Computed values

- InNi$_{4}$Y(100) (No. 216): PET-MAD E$_{ads}$(NH$_{3}$, molecular) (MLIP energies and geometries) -1.08 eV
- SrLi$_{4}$O(110) (No. 129): PET-MAD E$_{ads}$(NH$_{3}$, molecular) (MLIP energies and geometries) -0.57 eV